Computed values

Within HISS, CuInCrS4 (space group Imma) is found to have an electronic DOS in a window of about ±0.4 eV centered on the Fermi energy of 0.057 states/eV per atom, a spin polarisation near the Fermi level of 62.95 % and a maximum spin magnetic moment on a single atom of 2.987 Bohr magnetons. Within r2SCAN meta-GGA, the neutral Cu vacancy in HfPt6Cu (space group P4/mmm) (32 atoms/cell) is found to have an electronic DOS in a window of about ±0.4 eV centered on the Fermi energy of 0.770 states/eV per atom. CsK3NiO4 (space group Cm) was studied in optPBE-vdW (remark: doubtful: it includes the strain energy of another functional's geometry), where its formation energy from the elements equals -1.3 eV per atom. Within r2SCAN meta-GGA, Mn incorporated on the Si sublattice in beta-yttrium disilicate (1/6 substitution) is found to have a total magnetization of the cell of 3 Bohr magnetons and a maximum spin magnetic moment on a single atom of 2.380 Bohr magnetons. Within PET-OMAD-S (machine-learned potential), a neutral Ga-on-Au antisite defect in TiAuZnGa (space group Pmmm) (32-atom cell, chemical potentials of the pure elements) is found to have a formation energy E_f of -0.4 eV. Within r²SCAN+D3(BJ), a sheet of HfTiSe4 (space group C2/m) (1 layer) is found to have a formation energy from the elements of -1.3 eV per atom. Within HSE06 hybrid DFT, Cd incorporated on the Sb sublattice in Nb5Ge2Sb (space group Fmmm) (1/4 substitution) is found to have an energy of substitution of 1.4 eV. The (101) surface of Zr2TiZn3 (space group P4/mmm) (12.2-Å-thick slab) was studied in DFT (PBEsol), where its electronic DOS in a window of about ±0.2 eV centered on the Fermi energy equals 0.933 states/eV per atom. Within HSE12, S incorporated on the As sublattice (next to 1 Al and 3 Ga) in Ga2Al2N3As (space group P1) (1/4 substitution) is found to have an electronic DOS in a window of about ±0.4 eV centered on the Fermi energy of 0.058 states/eV per atom. Within r2SCAN meta-GGA, Sc6SbSe5 (space group C2/m) is found to have a min. internuclear distance of 2.687 Å. Within r2SCAN meta-GGA, the neutral Ca vacancy (9-fold site) in Ca8Bi5S (space group I-4) (28 atoms/cell) is found to have an electronic DOS in a window of about ±0.4 eV centered on the Fermi energy of 0.070 states/eV per atom. Within DFT-LDA, Sb incorporated on the Sn sublattice in TiSnSe4 (space group P-3m1) (1/6 substitution) (remark: doubtful: it includes the strain energy of another functional's geometry) is found to have an energy of substitution of 0.7 eV. Within HSE06 hybrid DFT, the (010) surface of Mg2Pb2Se3Te (space group P1) (10.4-Å-thick slab) (remark: doubtful: the cell's symmetry or starting geometry may have kept it from a lower structure) is found to have a computed minimum direct energy gap of 1.613 eV. Within PET-OMAD-S (machine-learned potential), Nb2WTiC4 (space group R3m) is found to have a G_VRH of 147.9 GPa, a Young's modulus E in the Hill approximation of 378.0 GPa, a C11 of 473.8 GPa, a C12 of 169.4 GPa, a C13 of 208.0 GPa and a C33 of 434.8 GPa. Within rigid-ion Morse (force field), the (100) surface of Li2ZrO3 (space group Cmmm) (10.5 Å film) is found to have a specific surface energy of 1.5 J/m². Within r2SCAN meta-GGA, Cd substituting for Sn in AgCu4Sn (space group F-43m) (1 in 4) is found to have an electronic DOS in a window of about ±0.4 eV centered on the Fermi energy of 0.346 states/eV per atom. The (110) surface of Mg3PdIn (space group C2/m) (8.3-Å-thick slab) was studied in r²SCAN+rVV10 (remark: doubtful), where its electronic DOS in a window of about ±0.2 eV centered on the Fermi energy equals 0.308 states/eV per atom. Within r²SCAN+rVV10, Au incorporated on the Pd sublattice in Ba4Pd3 (space group I-43d) (1/12 substitution) is found to have an energy of substitution of -0.4 eV. Within r²SCAN+SOC, the (11-20) surface of Y2Cu2GeSn (space group P3m1) (4.4-Å-thick slab) is found to have an ionization energy of 3.5 eV. The neutral Ti vacancy (site 2 of 2) in Ti3NbGe8 (space group C222) (24 atoms/cell) was studied in HSE06 hybrid DFT, where its electronic DOS in a window of about ±0.4 eV centered on the Fermi energy equals 0.322 states/eV per atom. Within AM05, LaPd4Al3 (space group C2/m) is found to have a computed bandgap of 0.0 eV. Within r²SCAN+rVV10, the (100) surface of Pb2OF2 (space group P42/nmc) (8.2-Å-thick slab) is found to have an ionization energy of 6.6 eV. Within HISS, the (11-20) surface of lead telluride (PbTe) (space group P63/mmc) (11.2-Å-thick slab) is found to have an electron affinity of 4.3 eV. Experimentally, PbTe (cubic, Fm-3m) has an electron affinity of 4.6 eV (298 K). Within PET-OMat-S (machine-learned potential), a neutral Se vacancy (site 1 of 3) in MgZn5S3Se3 (space group Cm) (36-atom cell, from the pure elements) is found to have a formation energy E_f of 3.4 eV. Cd substituting for Ga in NiGaF6 (space group R-3) (1 in 4) was studied in vdW-DF2 (remark: doubtful: it includes the strain energy of another functional's geometry), where its energy of substitution equals 2.7 eV. Within DFT-LDA, ordered Mg0.8Zn0.2In (space group P4/mmm) (remark: doubtful) is found to have an electronic DOS in a window of about ±0.2 eV centered on the Fermi energy of 0.365 states/eV per atom. Sn substituting for Si in Nb4SiC2P (space group P-6m2) (1 in 4) was studied in r2SCAN meta-GGA, where its energy of substitution equals 1.1 eV. Within MS1, the neutral Te self-interstitial in Zn5SSe2Te2 (space group Cm) (30 atoms/cell) is found to have a computed width of the largest electronic gap close to E_F of 1.445 eV and a computed E_LUMO − E_HOMO of 1.445 eV. Within DFT (PBEsol), Al incorporated on the N sublattice in copper(I) tetracyanoborate (CuBC4N4) (space group P-43m) (1/16 substitution) is found to have a total magnetization of the cell of 2 Bohr magnetons and a maximum spin magnetic moment on a single atom of 0.738 Bohr magnetons. Ni incorporated on the Pt sublattice in cubic Laves phase CePt2 (1/16 substitution) was studied in MVS, where its electronic DOS in a window of about ±0.4 eV centered on the Fermi energy equals 0.973 states/eV per atom, its spin polarisation near the Fermi level equals 46.23 %, its total magnetization of the cell equals 7.659 Bohr magnetons and its maximum spin magnetic moment on a single atom equals 1.088 Bohr magnetons. Within HSE06 hybrid DFT, the (100) surface of LaSnSe (space group P4/nmm) (16.7-Å-thick slab) is found to have a computed bandgap of 0.0 eV. A neutral Fe-on-Ni antisite defect (site 3 of 3) in Fe3CoPtNi3 (space group Fmmm) (32 atoms/cell) was studied in DFT (PBEsol), where its electronic DOS in a window of about ±0.4 eV centered on the Fermi energy equals 0.958 states/eV per atom, its spin polarisation near the Fermi level equals -35.93 %, its total magnetization of the cell equals 49.07 Bohr magnetons and its maximum spin magnetic moment on a single atom equals 2.744 Bohr magnetons.